First-principles data

DFT (PBE) predicts that TiTaSi2 (Immm) (+3% biaxial strain in the (010) plane) has a V/N of 16 Å3/atom.

DFT (PBEsol) gives Ta2O4S (C2/m, #12) a lowest Γ-point phonon frequency excluding acoustic modes (imaginary reported as negative) of -316.4 1/cm.